Task: estimate the HSE06 hybrid DFT result for a neutral Ga vacancy (V_Ga) (2-fold site) in BaCo2Ga9 (#191) (24-atom supercell).
Answer: DOS within ~0.4 eV of E_F 0.315 states/eV per atom

Q: What does HSE12 give for Ti2CoGa (#123)?
A: The DOS within ~0.4 eV of E_F is 0.372 states/eV per atom.

Q: What does HSE06 hybrid DFT give for Mo on the W site (Mo_W) in VW2CN2 (#187) (1 out of 8)?
A: The DOS within ~0.4 eV of E_F is 0.281 states/eV per atom.

Task: estimate the r2SCAN+SOC result for Al on the As site (Al_As) in Sn2AsTe (#160) (1 out of 7).
Answer: DOS within ~0.4 eV of E_F 0.399 states/eV per atom

Q: What does r2SCAN meta-GGA give for Ge on the Si site (Ge_Si) (site 2 of 2) in CaZrIr4Si4 (#123) (1 out of 16)?
A: The DOS within ~0.4 eV of E_F is 0.280 states/eV per atom.

Task: estimate the DFT-LDA result for SrAgGa6 (#123).
Answer: DOS within ~0.4 eV of E_F 0.290 states/eV per atom

Q: What does r2SCAN meta-GGA give for In substituting for Ge (site 1 of 3) in Ge3Si3C4 (Imm2) (1 in 15)?
A: The DOS within ~0.4 eV of E_F is 0.110 states/eV per atom.

Q: What does vdW-DF2 give for La4AlSbSe2 (#10)?
A: The DOS within ~0.4 eV of E_F is 0.631 states/eV per atom.

Q: What does rev-vdW-DF2 give for Ba on the Sr site (Ba_Sr) (12-fold site) in Sr9In3O2 (#164) (1 out of 18)?
A: The DOS within ~0.4 eV of E_F is 0.813 states/eV per atom.

Q: What does r2SCAN meta-GGA give for Ta on the Ca site (Ta_Ca) in CaIrAl4Si2 (#123) (1 out of 4)?
A: The DOS within ~0.4 eV of E_F is 0.317 states/eV per atom.

Task: estimate the r2SCAN meta-GGA result for Au6Cu7 (R-3m).
Answer: DOS within ~0.4 eV of E_F 0.302 states/eV per atom

Task: estimate the GGA-PBEsol result for CoNi2Cu3 (#6).
Answer: DOS within ~0.4 eV of E_F 0.960 states/eV per atom, spin polarization P close to the Fermi level -51.94 % and highest spin moment of any atom 1.594 μB

Q: What does r2SCAN meta-GGA give for Mn on the Pt site (Mn_Pt) in tetragonal diplatinum silicide (1 out of 16)?
A: The DOS within ~0.4 eV of E_F is 0.266 states/eV per atom.

Task: estimate the r2SCAN+rVV10 result for Li on the Cu site (Li_Cu) in CoPtPdCu (#99) (1 out of 8).
Answer: DOS within ~0.4 eV of E_F 0.711 states/eV per atom, spin polarization P close to the Fermi level -53.98 %, net magnetic moment of the simulation cell (spin only) 21.04 μB and highest spin moment of any atom 2.249 μB

Task: estimate the TM result for Ge on the C site (Ge_C) (site 3 of 7) in Hf4Nb2TiC7 (#44) (1 out of 14).
Answer: DOS within ~0.4 eV of E_F 0.269 states/eV per atom

Task: estimate the r2SCAN meta-GGA result for Ag substituting for Ru (next to 7 Al and 1 Mo) in MoRu6Al5 (Immm) (1 in 12).
Answer: DOS within ~0.4 eV of E_F 0.322 states/eV per atom

Q: What does GGA-PBEsol give for a neutral Co vacancy (V_Co) in ErCoGa5 (#123) (28-atom supercell) (remark: doubtful)?
A: The DOS within ~0.4 eV of E_F is 1.063 states/eV per atom.

Task: estimate the GGA-PBEsol result for YRh2Bi2 (#59).
Answer: DOS within ~0.4 eV of E_F 0.567 states/eV per atom

Task: estimate the r2SCAN meta-GGA result for Bi on the Pd site (Bi_Pd) (11-fold site) in Pd2Ge (#157) (1 out of 18).
Answer: DOS within ~0.4 eV of E_F 0.240 states/eV per atom

Q: What does r2SCAN+D3(BJ) give for N substituting for C in Ti4NbC4 (I4/m) (1 in 16)?
A: The DOS within ~0.4 eV of E_F is 0.361 states/eV per atom.

Q: What does HSE06 hybrid DFT give for As substituting for Bi in La3CoBi (I4/mcm) (1 in 6)?
A: The DOS within ~0.4 eV of E_F is 0.526 states/eV per atom.

Task: estimate the MS2 result for a neutral Mg vacancy (V_Mg) in MgTiNi4 (#216) (24-atom supercell).
Answer: DOS within ~0.4 eV of E_F 0.829 states/eV per atom

Q: What does GGA-PBEsol give for a neutral Al-on-W antisite defect (Al_W) in WFe4Al (#216) (24-atom supercell)?
A: The DOS within ~0.4 eV of E_F is 0.930 states/eV per atom, the spin polarization P close to the Fermi level is -7.10 %, the net magnetic moment of the simulation cell (spin only) is 24.2 μB and the highest spin moment of any atom is 1.631 μB.

Task: estimate the WC result for NbV2 (#194).
Answer: DOS within ~0.4 eV of E_F 1.051 states/eV per atom

Q: What does HSE06+D3(BJ) give for neutral interstitial O (O_i) in TiMo2NbS8 (#44) (24-atom supercell)?
A: The DOS within ~0.4 eV of E_F is 0.066 states/eV per atom, the spin polarization P close to the Fermi level is -19.35 %, the net magnetic moment of the simulation cell (spin only) is 1.998 μB and the highest spin moment of any atom is 0.462 μB.

Task: estimate the r2SCAN meta-GGA result for Si on the Al site (Si_Al) (7-fold site) in Mg3Ag2Al7 (#166) (1 out of 28) (remark: doubtful).
Answer: DOS within ~0.4 eV of E_F 0.314 states/eV per atom

Task: estimate the GGA-PBEsol result for ordered W0.75Mo0.25N (#31).
Answer: DOS within ~0.4 eV of E_F 0.511 states/eV per atom, Hill shear modulus 176.8 GPa, E_VRH 461.8 GPa, ν_H 0.306, polycrystalline longitudinal sound velocity 6.593 km s⁻¹ and polycrystalline transverse sound velocity 3.483 km s⁻¹

Task: estimate the r2SCAN meta-GGA result for Mo substituting for V (site 1 of 2) in HfTi5V2N4 (Pm) (25% Mo).
Answer: DOS within ~0.4 eV of E_F 0.523 states/eV per atom

Q: What does HSE06 hybrid DFT give for Ca on the Sr site (Ca_Sr) in SrMgPt2Zn (#119) (1 out of 5)?
A: The DOS within ~0.4 eV of E_F is 0.285 states/eV per atom.

Q: What does optB88-vdW give for a neutral Al vacancy (V_Al) (site 5 of 5) in Mo2NiAl9 (#1) (36-atom supercell) (remark: doubtful: the average over energy may be far from the value at the Fermi level itself, and can even change the other way)?
A: The DOS within ~0.4 eV of E_F is 0.557 states/eV per atom.

Task: estimate the HISS result for a neutral Nb-on-Hf antisite defect (Nb_Hf) (site 2 of 3) in Hf3Ta2NbN6 (#156) (48-atom supercell).
Answer: DOS within ~0.4 eV of E_F 0.219 states/eV per atom

Task: estimate the r2SCAN+D3(BJ) result for Si on the Ge site (Si_Ge) (next to 3 Pd) in La2PdCuGe2 (#187) (5.56% Si substitution) (remark: doubtful).
Answer: DOS within ~0.4 eV of E_F 0.555 states/eV per atom